Calculated properties

At the ωB97X-D3(BJ) level, gas-phase ligand exchange between ReF6 and AlCl3 to form ReClF5 and AlCl2F shows a length of the reacting Re–F bond in the first reactant of 1.82 Å, a first-reactant Mayer bond order for the Re–F bond that undergoes reaction of 1.07, a Re partial charge in the first reactant (Hirshfeld scheme) of 0.92 e, an internuclear distance of the reacting Al–Cl bond in the second reactant of 2.07 Å, a Mayer's bond order for the reacting aluminum-chlorine bond in the second-listed reactant of 1.27 and an Al Hirshfeld charge (reactant 2) of 0.54 e.